Computed values

monoclinic Fr4SeS5 (space group No. 8) was studied in DFT-HSE06, where its calculated Eg equals 2.25 eV.
hexagonal Sc4AlC2Sb (space group No. 187) was studied in MACE-MPA-0 (machine-learned potential), where its arithmetic mean of the Voigt and Reuss shear moduli equals 46.56 GPa, its VRH Young's modulus equals 116.3 GPa, its C11 equals 159.0 GPa, its C12 equals 59.50 GPa, its C13 equals 35.51 GPa and its C33 equals 126.6 GPa.